First-principles data

PBEsol run on ScTiCo2 (Fm-3m, #225) finished: ΘD (elastic) = 437.8 K
PBEsol run on TiIr8 (I4/mmm), (110) surface, 23.0 Å film finished: density of electronic states g(E) within roughly 0.2 eV on either side of the Fermi level = 1.100 states/eV per atom